* amorphous 1:4:1 indium-gallium-zinc oxide, Ga atom (neighbours O at 1.82, 1.86 and 1.95 Å; nearest metal Zn at 2.62 Å; 3.17 Å from the defect) with the most spin in its sphere at an O vacancy holding one H (charge 0; as H on metal; the missing O was bonded to 1 In, 1 Ga and 1 Zn; nearest metals Zn at 2.3 Å, Ga at 2.4 Å, In at 2.6 Å, Ga at 2.9 Å and Zn at 3.1 Å): LAK on r2SCAN geometries (remark: a learned potential made the glass; this form is never the stable one in HSE06) s-projected atomic spin population (PAW sphere) 0.123 electrons, p-electron spin moment of the atom within its PAW sphere 0.102 electrons, d spin density integrated over the atom's PAW sphere 0.009 electrons
* amorphous ternary oxide containing indium and gallium in a mole ratio of 1 to 2, Ga atom (neighbours O at 1.87, 1.88 and 1.95 Å; H at 2.19 Å; nearest metal Ga at 2.72 Å; 1.77 Å from the defect) with the most spin in its sphere at an O vacancy holding one H (charge 0; as H on metal; the missing O was bonded to 2 In and 2 Ga; nearest metals Ga at 1.8 Å, In at 2.0 Å, In at 2.3 Å, Ga at 2.5 Å and Ga at 3.7 Å): LAK on r2SCAN geometries (remark: a learned potential made the glass; it may ionize in a larger cell; this form is never the stable one in HSE06) s-projected atomic spin population (PAW sphere) 0.197 electrons, p-electron spin moment of the atom within its PAW sphere 0.121 electrons, d spin density integrated over the atom's PAW sphere -0.001 electrons
* amorphous 1:1:2 indium-gallium-zinc oxide, Zn atom (neighbours O at 1.91, 2.01 and 2.06 Å; H at 1.63 Å; nearest metal Zn at 2.78 Å; 1.63 Å from the defect) at an O vacancy holding one H (charge 0; as H on metal; the missing O was bonded to 1 In and 2 Zn; nearest metals Zn at 1.7 Å, Zn at 2.0 Å, In at 2.3 Å, Zn at 3.0 Å and Zn at 3.1 Å): LAK on r2SCAN geometries (remark: a learned potential made the glass; this form is never the stable one in HSE06) s-projected atomic spin population (PAW sphere) 0.004 electrons, p-electron spin moment of the atom within its PAW sphere 0.005 electrons, d spin density integrated over the atom's PAW sphere 0.000 electrons
* Ga2O3 in the amorphous phase, O atom (neighbours Ga at 1.86 Å (which has 4 O), Ga at 1.93 Å (5 O), Ga at 2.02 Å (5 O); 2.68 Å from the defect) at an O vacancy with one H 2.9 Å away (charge 0; as H on metal; the missing O was bonded to 3 Ga; the metals nearest to the vacant site are Ga at 1.4 Å, Ga at 1.8 Å, Ga at 2.6 Å, Ga at 3.4 Å and Ga at 3.5 Å): r²SCAN (remark: a learned potential made the glass; this form is never the stable one in HSE06) s-projected atomic spin population (PAW sphere) 0.010 electrons, p-electron spin moment of the atom within its PAW sphere 0.118 electrons
* amorphous 2:1:2 indium-gallium-zinc oxide, In atom (neighbours O at 2.10, 2.14 and 2.17 Å; nearest metal Ga at 2.96 Å; 1.73 Å from the defect) with the most spin in its sphere at an O vacancy holding one H (charge 0; as H on metal; the missing O was bonded to 2 In and 1 Ga; nearest metals Ga at 1.6 Å, In at 1.7 Å, Ga at 3.3 Å, In at 3.4 Å and Zn at 3.5 Å): HSE06 on r2SCAN geometries (remark: a learned potential made the glass; it may ionize in a larger cell; this form is never the stable one in HSE06) s-projected atomic spin population (PAW sphere) 0.224 electrons, p-electron spin moment of the atom within its PAW sphere 0.088 electrons, d spin density integrated over the atom's PAW sphere 0.001 electrons
* amorphous In-Ga-Zn oxide (In:Ga:Zn = 3:1:2), In atom (neighbours O at 2.16, 2.18, 2.20, 2.20, 2.22 and 2.30 Å; nearest metal In at 3.18 Å; 5.02 Å from the defect) at an O vacancy with one H 3.6 Å away (charge 0; as H on metal; the missing O was bonded to 3 In and 1 Ga; the metals nearest to the vacant site are Zn at 1.7 Å, Ga at 1.8 Å, In at 2.5 Å, Zn at 2.9 Å and Zn at 3.5 Å): r²SCAN (remark: a learned potential made the glass; this form is never the stable one in HSE06) s-projected atomic spin population (PAW sphere) 0.006 electrons, p-electron spin moment of the atom within its PAW sphere 0.004 electrons, d spin density integrated over the atom's PAW sphere 0.001 electrons
* amorphous InGaZnO4, O atom (neighbours Ga at 1.90 Å (which has 4 O), Zn at 2.00 Å (4 O), Zn at 2.06 Å (3 O), Zn at 2.10 Å (4 O); 3.1 Å from the defect) at an O vacancy holding one H (charge 0; as H on metal; the missing O was bonded to 3 In and 1 Zn; nearest metals Zn at 1.8 Å, In at 1.9 Å, In at 2.3 Å, In at 2.3 Å and Ga at 3.5 Å): r²SCAN (remark: a learned potential made the glass; it may ionize in a larger cell; this form is never the stable one in HSE06) s-projected atomic spin population (PAW sphere) 0.009 electrons, p-electron spin moment of the atom within its PAW sphere 0.024 electrons
* amorphous Ga-Zn oxide (Ga:Zn = 2:1), Ga atom (neighbours O at 1.80, 1.84, 1.85 and 1.89 Å; nearest metal Ga at 2.95 Å; 4.45 Å from the defect) at an O vacancy (charge +1; the missing O was bonded to 2 Ga and 1 Zn; nearest metals Ga at 1.6 Å, Zn at 1.8 Å, Ga at 3.1 Å, Zn at 3.3 Å and Ga at 3.5 Å): LAK on r2SCAN geometries (remark: a learned potential made the glass; this form is never the stable one in HSE06) s-projected atomic spin population (PAW sphere) 0.004 electrons, p-electron spin moment of the atom within its PAW sphere 0.004 electrons, d spin density integrated over the atom's PAW sphere 0.001 electrons
* amorphous ternary oxide containing gallium and zinc in a mole ratio of 5 to 1, Ga atom (neighbours O at 1.87, 1.88, 1.90, 1.95 and 2.25 Å; nearest metal Ga at 2.89 Å; 2.99 Å from the defect) at an O vacancy with one H 2.9 Å away (charge 0; as H on metal; the missing O was bonded to 3 Ga; the metals nearest to the vacant site are Ga at 1.7 Å, Ga at 1.8 Å, Ga at 2.2 Å, Ga at 3.4 Å and Ga at 3.4 Å): LAK on r2SCAN geometries (remark: a learned potential made the glass; this form is never the stable one in HSE06) s-projected atomic spin population (PAW sphere) 0.005 electrons, p-electron spin moment of the atom within its PAW sphere 0.005 electrons, d spin density integrated over the atom's PAW sphere 0.001 electrons
* amorphous ternary oxide containing indium and zinc in a mole ratio of 2 to 1, In atom (neighbours O at 2.08, 2.12, 2.13, 2.19 and 2.28 Å; nearest metal In at 3.29 Å; 4.27 Å from the defect) at an O vacancy with one H 2.6 Å away (charge 0; as H on metal; the missing O was bonded to 3 In and 1 Zn; the metals nearest to the vacant site are In at 1.8 Å, Zn at 1.9 Å, In at 2.2 Å, In at 2.7 Å and In at 3.4 Å): HSE06 on r2SCAN geometries (remark: a learned potential made the glass; the structure isn't a minimum in HSE06; it may ionize in a larger cell; this form is never the stable one in HSE06) s-projected atomic spin population (PAW sphere) 0.003 electrons, p-electron spin moment of the atom within its PAW sphere 0.001 electrons, d spin density integrated over the atom's PAW sphere 0.000 electrons
* amorphous 1:3:6 indium-gallium-zinc oxide, Ga atom (neighbours O at 1.86, 1.90, 1.91 and 2.17 Å; nearest metal Zn at 2.82 Å; 1.83 Å from the defect) at an O vacancy with one H 2.4 Å away (charge 0; as H on metal; the missing O was bonded to 1 Ga and 2 Zn; the metals nearest to the vacant site are Zn at 1.6 Å, Ga at 1.8 Å, Ga at 2.7 Å, Zn at 2.9 Å and Zn at 3.4 Å): r²SCAN (remark: a learned potential made the glass; this form is never the stable one in HSE06) s-projected atomic spin population (PAW sphere) 0.054 electrons, p-electron spin moment of the atom within its PAW sphere 0.054 electrons, d spin density integrated over the atom's PAW sphere 0.010 electrons
* amorphous ternary oxide containing indium and gallium in a mole ratio of 1 to 5, H atom (neighbours Ga at 1.61 Å (which has 3 O), In at 2.33 Å (4 O); nearest O at 2.37 and 2.56 Å) at an O vacancy with one H 2.8 Å away (charge 0; as H on metal; the missing O was bonded to 1 In and 2 Ga; the metals nearest to the vacant site are Ga at 2.1 Å, In at 2.2 Å, Ga at 2.6 Å, In at 2.8 Å and Ga at 3.2 Å): r²SCAN (remark: a learned potential made the glass; this form is never the stable one in HSE06) s-projected atomic spin population (PAW sphere) 0.007 electrons
* amorphous ternary oxide containing indium and zinc in a mole ratio of 1 to 5, Zn atom (neighbours O at 1.88, 1.93 and 2.02 Å; nearest metal In at 2.79 Å; 2.87 Å from the defect) at an O vacancy holding one H (charge 0; as H on metal; the missing O was bonded to 2 In and 1 Zn; nearest metals Zn at 2.0 Å, In at 2.1 Å, In at 2.6 Å, Zn at 2.8 Å and Zn at 3.0 Å): HSE06 on r2SCAN geometries (remark: a learned potential made the glass; it may ionize in a larger cell; this form is never the stable one in HSE06) s-projected atomic spin population (PAW sphere) 0.047 electrons, p-electron spin moment of the atom within its PAW sphere 0.057 electrons, d spin density integrated over the atom's PAW sphere 0.010 electrons
* amorphous ternary oxide containing gallium and zinc in a mole ratio of 1 to 2, Zn atom (neighbours O at 1.92, 1.95, 2.04 and 2.23 Å; nearest metal Zn at 2.87 Å; 5.14 Å from the defect) at an O vacancy holding one H (charge 0; as H on metal; the missing O was bonded to 1 Ga and 3 Zn; nearest metals Ga at 1.7 Å, Zn at 2.0 Å, Zn at 2.8 Å, Zn at 3.1 Å and Ga at 3.5 Å): HSE06 on r2SCAN geometries (remark: a learned potential made the glass; the structure isn't a minimum in HSE06; it may ionize in a larger cell; this form is never the stable one in HSE06) s-projected atomic spin population (PAW sphere) 0.010 electrons, p-electron spin moment of the atom within its PAW sphere 0.008 electrons, d spin density integrated over the atom's PAW sphere 0.003 electrons